Computed values

Within HSE06 hybrid DFT, copper on the cadmium site in CdZn3S2Se2 [Cm] (substitution level 1/4) is found to have a computed widest gap near the Fermi level of 2.202 eV.
A neutral O vacancy (3-fold site) in Cs4Sb2O5 [Cm] (44-atom cell) was studied in r2SCAN meta-GGA, where its computed widest gap near the Fermi level equals 1.723 eV and its computed gap between filled and empty levels equals 1.723 eV.
Within LDA+U, a neutral copper monovacancy in kaliochalcite (KH3Cu2S2O10) (36-atom supercell) is found to have a computed widest gap near the Fermi level of 3.479 eV and a computed gap between filled and empty levels of 0.212 eV.
Within DFT-LDA, gallium on the germanium site (site 2 of 2) in Ge2ZrTiO6 [R3m] (substitution level 1/6) (remark: doubtful: the moment doesn't fit the electron count, so bands are partly filled on this k-mesh) is found to have a computed widest gap near the Fermi level of 0.711 eV and a computed gap between filled and empty levels of 0.000 eV.